First-principles data

- aminated monoclinic HfO2(001), with 3.8 bridging NH2 and 3.8 bridging OH per nm², HfCl4 adsorbed on a full inhibitor layer of butanethiol (bound by BuSH + NH2* → C4H9S* + NH3; 3.8 per nm²), less one molecule per cell,, 1.06 nm² cell: transition-state theory on rev-vdW-DF2//r²SCAN+rVV10 (remark: not checked against measurements; the slab has a lower form; with estimated vibrations) k_B T² d ln k_des/dT for molecular desorption at 250 °C 1.75 eV, decadic logarithm of the molecular desorption rate constant in s⁻¹ at 150 °C -3.0, decadic logarithm of the molecular desorption rate constant in s⁻¹ at 250 °C 1.0, decadic logarithm of the molecular desorption rate constant in s⁻¹ at 350 °C 3.7
- a-SiO₂ slab with 4.1 surface OH per nm², reaction O-[C3H9Si]* + TiI4 → O-TiI3* + [C3H9Si]I at a full inhibitor layer of (dimethylamino)trimethylsilane (bound by SiMe3(NMe2) + H* → SiC3H9* + C2H7N; 2.8 per nm²), less one molecule per cell,, 1.45 nm² surface unit cell: ωB97M-V//r²SCAN+rVV10 (remark: not checked against measurements; one patch of a glass that a learned potential made; the slab has a lower form) energy of the transition state with respect to the separated reactants 1.24 eV, E_TS − E_IS, with the adsorbed state as initial state (IS) 1.90 eV, energy change of reaction from isolated reactants to adsorbed products -0.38 eV, reaction energy from the separated reactants to the separated products -0.21 eV
- TiN(111) with θ(O) = 1 at the next N sites and θ(H) = 1/3 on top of the O, dimethylbis(methylcyclopentadienyl)hafnium adsorbed, 1.62 nm² surface unit cell: optB88-vdW//r²SCAN+rVV10 (remark: not checked against measurements) adsorption energy for molecular (undissociated) adsorption, negative if favourable -1.16 eV
- clean (110) surface of tungsten, reaction MoO2(acac)2 → C10H13MoO6* + H* (by C-H scission; MoO2(acac)2 = bis(acetylacetonato)dioxomolybdenum) at a full inhibitor layer of aniline (bound by aniline → C6H6N* + ½ H2; 2.7 per nm²), less one molecule per cell,, supercell area 1.48 nm², p_gas = 10 Pa: transition-state theory on r²SCAN+rVV10 (remark: not checked against measurements; with estimated vibrations) Arrhenius activation energy of the reaction from the adsorbed state at 250 °C 0.80 eV, log10 of the prefactor of the reaction from the adsorbed state in s⁻¹ at 250 °C 13.1, common logarithm of the forward reaction rate coefficient (per second, from the adsorbed state) at 250 °C 5.3, lg(k_rev/s⁻¹), T = 250 °C 6.6, log10 of the fraction of impinging molecules that react at 250 °C 0.0
- ruthenium (0001) surface with an ordered (2×2) oxygen adlayer in hcp hollows at 1/4 monolayer coverage, reaction MoCl5 → MoCl4* + Cl* at a full inhibitor layer of aniline (bound by aniline → C6H6N* + ½ H2; 4.0 per nm²), less one molecule per cell,, supercell area 1.76 nm², p_gas = 10 Pa: transition-state theory on r²SCAN+rVV10 (remark: not checked against measurements; the product can fall back, so it assumes a further step that takes 1 s; with estimated vibrations) log10 of the site-normalised net rate (s⁻¹) at 250 °C, parallel reactions not considered -8.2, log10 of the site-normalised net rate (s⁻¹) at 400 °C, parallel reactions not considered -6.2, log10 of the site-normalised net rate (s⁻¹) at 550 °C, parallel reactions not considered -4.9